Simulation summary

[PBEsol] In8Bi4Se3S [C222] (remark: doubtful: the cell and its end members may not have kept one structure): energy of mixing from In2BiSe and In2BiS in the I41/amd structure = 1.350 meV/atom
[PET-OMat-S (machine-learned potential)] In4Bi2SeS [F222]: energy of mixing from In2BiSe and In2BiS in the I41/amd structure = 2.228 meV/atom
[PET-OMat-S (machine-learned potential)] Bi4In8S3Se [C222] (remark: doubtful: the cell and its end members may not have kept one structure): energy of mixing from In2BiSe and In2BiS in the I41/amd structure = 1.458 meV/atom